{"compound": "Ba3ZrTi2O9", "space_group": "Amm2", "system": "under biaxial strain of +0.5% in the (001) plane", "method": "GGA-PBEsol", "strain-induced change in total energy [meV/atom]": 0.581, "mean in-plane normal stress in the tension-positive convention [GPa]": 1.699}
{"compound": "Pd3Hf", "space_group": "Pm-3m", "method": "HSE", "calculated bandgap energy [eV]": 0.0}
{"compound": "MnFe2CoNi", "space_group": "Fmm2", "system": "[010] axis strained uniaxially by -1%", "method": "HSE", "magnetization M [μB/atom]": 2.3}
{"compound": "IrPt6Ag3", "space_group": "P3m1", "method": "r²SCAN", "average volume per atom [A^3/atom]": 16}